Calculated properties

non-crystalline In–Ga–Zn oxide with [In]:[Ga]:[Zn] = 2:1:1, O atom (bonded to 2 In and 1 Zn; to 3 In and 1 Zn without the defect; 2.07 Å from the defect) at interstitial H (charge -1; as a hydroxyl; nearest metals In at 2.4 Å, In at 2.6 Å, Zn at 2.6 Å, In at 2.6 Å and In at 3.3 Å)
functional: DFT-r2SCAN
remark: such values missed their lab check; a learned potential made the glass; it may ionize in a larger cell; metals trap two of the electrons, and in HSE06 such forms are almost never as stable as charge +1
quadrupole coupling C_Q of ¹⁷O: 2.64 MHz
field-gradient asymmetry η: 0.57

unsaturated Si bond (backing atoms Ge, Ge, O) in the vicinity of the boundary between HfO₂/SiO₂ and Si₀.₇₅Ge₀.₂₅(001) constrained to the Si in-plane lattice parameter, 0.4 Å into the Si0.75Ge0.25 from interface 4, the lower (001) face of Si0.75Ge0.25 against SiO2, total charge 0, reaction: Si-H + NH3 → Si-NH2 + H2
functional: RPBE + transition-state theory with a kT/h prefactor
remark: one path at one site in one model; the products have a lower arrangement; not checked against measurements
log10 of the zero-point-corrected reverse rate per second (at 125 °C): -2.8
log10 of the zero-point-corrected reverse rate per second (at 400 °C): 3.9

Si-N bond-breaking reaction in wet etching of silicon nitride by aqueous F⁻ (cluster model Si(OH)₃-NH₂), explicit solvation by 3 further H2O, 1 mol dm⁻³ etchant, by an associative mechanism
functional: PBE0-D3(BJ)/SMD//B3LYP-D4
remark: this method missed its lab check
Gibbs energy of the reactant complex relative to the separated reactants (25 °C): 10.8 kJ/mol
Gibbs energy of the first transition state relative to the separated reactants (Si-F forms, 25 °C): 41.6 kJ/mol
Gibbs energy of the first intermediate relative to the separated reactants (adduct, 25 °C): 32.6 kJ/mol
Gibbs energy of the second transition state relative to the separated reactants (H transfer, 25 °C): 40.6 kJ/mol
Gibbs energy of the second intermediate relative to the separated reactants (adduct, 25 °C): 25.1 kJ/mol
Gibbs energy of the third transition state relative to the separated reactants (H transfer, 25 °C): 26.3 kJ/mol

dissociative electron attachment to gas-phase ZrOI yielding I⁻ and ZrO
functional: PBE0-D3(BJ)//ωB97X-D3(BJ)
remark: not checked against measurements; a ground state's spin is unsure
thermochemical threshold energy at 0 K: 0.54 eV

TiN(100) (clean surface), reaction Hf(NEtMe)4 → Hf(NEtMe)3* + NEtMe* (Hf(NEtMe)4 = tetrakis(ethylmethylamido)hafnium), 1.16 nm² slab cell, gas phase at 10 Pa
functional: transition-state theory on rev-vdW-DF2//r2SCAN+rVV10
remark: this method missed its lab check on sticking probabilities; crowded by its periodic images; with estimated vibrations
log10 of the rate constant of the reaction from the adsorbed state in s⁻¹ (250 °C): 0.7

gaseous Ir(hfac)(CO), name: carbonyl(hexafluoroacetylacetonato)iridium
functional: binary-encounter-Bethe (BEB) theory on Hartree-Fock orbitals with an ωB97M-V threshold
remark: not checked against measurements; Hartree-Fock's electronic state may differ from DFT's
total electron-impact ionization cross section at 10 eV: 0.248 Å²
total electron-impact ionization cross section at 12 eV: 0.900 Å²
total electron-impact ionization cross section at 15 eV: 2.25 Å²
total electron-impact ionization cross section at 20 eV: 4.91 Å²
total electron-impact ionization cross section at 30 eV: 11.5 Å²
total electron-impact ionization cross section at 50 eV: 18.8 Å²

Ir (space group Fm-3m), S trapped at a vacancy
functional: DFT-r2SCAN
remark: not checked against measurements; the small cell strains the interstitial, raising its energy
log10 of the vacancies per host atom needed to trap half of the S (100 °C): -58.4
log10 of the vacancies per host atom needed to trap half of the S (400 °C): -33.1
log10 of the vacancies per host atom needed to trap half of the S (800 °C): -21.4

first transition state in the aqueous cleavage of the Si-O bond of Si(OH)3-OZr(OH)3 (a cluster model of a silicate of Zr) by acid hydrolysis with H3O⁺, 3 further explicit waters, etchant at 1 mol/L, associative path; at this point: Si-O forms
functional: ωB97M-V/SMD//B3LYP-D4
Si-O Wiberg bond order (bond to the leaving group): 0.62
intrinsic atomic orbital charge on the central Si: 1.90 e
intrinsic atomic orbital charge on the leaving O: -0.84 e
Si-O Wiberg bond order (forming bond): 0.28

amorphous In-Ga-Zn oxide (In:Ga:Zn = 1:3:2), Ga atom (bonded to 4 O; 3.93 Å from the defect) at interstitial H (charge -1; as H on metal; nearest metals Zn at 1.7 Å, Zn at 2.1 Å, Ga at 2.5 Å, In at 3.2 Å and Zn at 3.4 Å)
functional: DFT-r2SCAN
remark: not checked against measurements; a learned potential made the glass; usually not the lowest form at this charge; without the cell's charged background, about 0.2 eV higher per unit of positive charge; with the core hole its sign may differ
initial-state Ga 1s binding-energy shift (relative to its element's mean in the defect-free film): -0.06 eV
initial-state Ga 1s binding-energy shift (relative to the same atom without the defect): 0.00 eV

RhAl(110)/Pca2_1-Hf₀.₅Zr₀.₅O₂(001)/RhAl(110) heterostructure under short-circuit boundary conditions, 8 cation planes thick, ordered alloy, CsCl-type RhAl strained to fit the film, abrupt single-domain model, polarization counted from cubic fluorite, polarized from bottom to top, with one O moved from the film's outermost layer into the electrode at the top interface, one per 79 Å², neutral cell, planes counted from the interface that the polarization points away from
functional: r2SCAN+rVV10
remark: not checked against measurements; an electrode reconstructed; the defect is spread over several sites
out-of-plane polar cation-anion offset in cation plane 2: 0.29 Å
out-of-plane polar cation-anion offset in cation plane 3: 0.30 Å
out-of-plane polar cation-anion offset in cation plane 4: 0.31 Å
out-of-plane polar cation-anion offset in cation plane 5: 0.31 Å
out-of-plane polar cation-anion offset in cation plane 6: 0.32 Å
out-of-plane polar cation-anion offset in cation plane 7: 0.33 Å

transfer of the CH₃C(CH)C(CH₂)CH₃ ligand from adsorbed Ru(CH₃C(CH)C(CH₂)CH₃) to the Ru(10-15) surface, giving Ru* and CH₃C(CH)C(CH₂)CH₃*
functional: r2SCAN+rVV10//rev-vdW-DF2
remark: the same calculation in rev-vdW-DF2 missed its lab check; no saddle was found on the path
energy of the proposed path's top above the adsorbed reactant: 0.80 eV

AlN(0001), with NH2 on three in four of the top Al atoms and NH3 on the rest, ethanol adsorbed, 1.00 nm² cell
functional: transition-state theory on rev-vdW-DF2//r2SCAN+rVV10
remark: not checked against measurements; the polar slab has an unscreened field
log10 of the rate constant of molecular desorption in s⁻¹ (150 °C): 12.5

N replacing one Se atom in isolated 1L puckered GeSe
functional: r2SCAN+rVV10
remark: the carrier is lower when delocalised; such values missed their lab check
transition level above valence band (+1/0): -0.32 eV
transition level below conduction band (+1/0): 1.93 eV
transition level relative to the vacuum level (+1/0): -5.31 eV

H loss from adsorbed MoO(OH)Br₂ to give MoO₂Br₂* and H* on β-Mo₂N(001) with Mo/N termination
functional: rev-vdW-DF2
remark: this method puts whole depositions too far uphill
reaction energy (each species adsorbed separately): -0.79 eV

orthorhombic (Pca2_1) Hf₀.₅Zr₀.₅O₂(001) ferroelectric capacitor with Mo(110) electrodes at zero bias, 8 cation planes thick, ordered alloy, bcc Mo strained to fit the film, abrupt single-domain model, polarization counted from cubic fluorite, with Ti in place of all the outermost cations at its top interface, polarized toward the top interface
functional: r2SCAN+rVV10
remark: not checked against measurements
out-of-plane zero-field polarization of the structure in the film's middle (counted from cubic fluorite): 59.1 μC/cm²
electric displacement field in the film's middle: 59.7 μC/cm²
out-of-plane strain in the film's middle (relative to the bulk at the same in-plane lattice): -0.3 %
mean out-of-plane polar cation-anion offset in the bulk: 0.29 Å

the first intermediate in the aqueous cleavage of the Si-O bond of Si(OSiH3)F2-OSiH3 (a cluster model of SiO2) by water (helped by ethylenediamine), 3 further explicit waters, etchant at 1 mol/L, associative path; at this point: adduct
functional: B3LYP-D4/C-PCM
Si-O distance (bond to the leaving group): 1.645 Å

beta-Ga2O3 (space group C2/m), N on O's site next to a vacancy of O, charge +2, spin 1/2, on the O site with 4 Ga at a mean 2.01 Å and the O site with 3 Ga at a mean 1.87 Å, about C1 symmetry, nucleus: Ga with 3 O at 1.84 to 1.87 Å and 1 N at 1.89 Å, 1.89 Å from the atom with the most spin
functional: DD-PBE0 on HSE06 geometries
quadrupole coupling eQVzz/h of ⁶⁹Ga: 13.2 MHz
net spin on the atom (in its Voronoi cell): -0.001 electrons

wurtzite Al₀.₇₅Sc₀.₂₅N co-doped with Ca (8.33% of cation sites) and Ti (8.33% of cation sites), zero stress, one Al₂₈Sc₁₂Ti₄Ca₄N₄₈ special quasirandom structure (SQS)
functional: DFT (LDA)
remark: the same calculation in r2SCAN+rVV10 missed its lab check
optical permittivity perpendicular to c: 5.72
optical permittivity along c: 6.06

gaseous tetrakis(tert-butoxo)zirconium (Zr(OtBu)4), O atom (bonded to C and Zr; one of 4 alike), isolated gas-phase molecule
functional: r2SCAN on r2SCAN+rVV10 geometries
Bader charge of O (ground state): -1.26 e
Bader charge of O (with the core hole, counting its charge): -0.73 e

GaMe3 adsorbed on fluorinated rutile SnO2(110), with 4.7 terminal F and 4.7 bridging F per nm², molecularly adsorbed at 0.78 per nm²
functional: r2SCAN+rVV10
remark: partly dissociated, with a bond stretched by over 18%; the gap nearly closes, so it's sensitive to the cell and method; at best metastable, as a reacted form is lower in r2SCAN+rVV10
shortest bond from adsorbate Ga to surface F: 1.95 Å
largest change in Ga-C bond length on adsorption: 0.387 Å

H₂O* → OH* + H* on the Si-terminated C54-TiSi₂(111) surface
functional: RPBE//rev-vdW-DF2
remark: not checked against measurements
reaction energy (each species adsorbed separately): -0.62 eV

N_O defect in a-Ga-Zn-O (Ga/Zn = 1/1), site: O, original bond lengths: O–Ga 1.92 and 1.96 Å, O–Zn 2.00 and 2.21 Å
functional: DFT-r2SCAN
remark: a learned potential made the glass; not checked against measurements, and a related check on crystals missed; the RPA puts such levels lower in energy; one site in one model
transition level below conduction band (+1/-1): 1.56 eV

rock salt AlN with Er on 8.33% of the cation sites, stress-free, one quasi-random Al44Er4N48 cell
functional: DFT-PBEsol
remark: not checked against measurements
lattice constant a: 4.135 Å

low-density amorphous InGaZnO₄ (5.24 g/cm³), O atom (bonded to 2 In and 1 Zn; 3.50 Å from the defect) at an O vacancy holding one H (charge +1; as H on metal; the missing O was bonded to 1 In, 1 Ga and 1 Zn; nearest metals Ga at 1.5 Å, Zn at 2.4 Å, In at 3.3 Å, Zn at 3.4 Å and Zn at 3.4 Å)
functional: LAK on r2SCAN geometries
remark: such values missed their lab check; a learned potential made the glass
quadrupole coupling C_Q of ¹⁷O: 4.04 MHz